First-principles data

compound	space group	method	N(E) within ~0.2 eV of EF [states/eV per atom]
NiZr3Hf3Sb2	#189	r²SCAN+rVV10	0.607